CsCl-type OsTi, (110) face
functional: RPBE
remark: on (110), nearest to Os and Ti
final-state energy E_FS for N₂ dissociation (adjacent fragments, RPBE): -1.08 eV

SnNd₂CaC in #123, (100) face
functional: RPBE
remark: on the CaNdC side of (100), nearest to C
final-state energy E_FS for N₂ dissociation (adjacent fragments, RPBE): -2.21 eV

NiNp₂C₂ in #139, (110) face
functional: RPBE
remark: on (110), nearest to C and Np
final-state energy E_FS for N₂ dissociation (adjacent fragments, RPBE): -1.41 eV

TmRuSi in P4/nmm, (001) surface
functional: RPBE
remark: on (001), nearest to Si
final-state energy E_FS for N₂ dissociation (adjacent fragments, RPBE): -1.85 eV